Simulation summary

- hexagonal IrSc6Te2 in P-62m, (11-20) surface plane, top layer Sc, then 2 Sc and, on the other side, top layer 2 Sc, then IrTe2: r2SCAN average surface energy 0.91 J/m², mean direction-averaged surface stress (tensile positive) 0.5 N/m
- rhombohedral UTm6O12 in R-3, N-for-O substitution (N_O), 18f site at (0.03, 0.2, 0.89): r²SCAN with HSE06 band edges (remark: further charges may be stable) ZPL energy for electron capture by the 0 charge state 2.10 eV, lattice relaxation energy for electron capture by the 0 charge state 0.80 eV, average phonon energy for electron capture in charge state 0 65 meV, Huang–Rhys factor S (lower bound, electron capture, q = 0) 12.3, classical electron capture barrier ΔEb (initial charge 0) 0.53 eV, peak photon energy emitted if electron capture by the 0 charge state is radiative 1.30 eV
- NiAs-type SnCu, (10-10) surface plane, top layer Sn, then 2 Cu: r2SCAN surface energy per unit area 0.9 J/m²
- orthorhombic Rh2B in Pnma, (100) surface plane, top layer B, then Rh: r2SCAN average surface stress (fxx + fyy)/2 (positive in tension) 0.3 N/m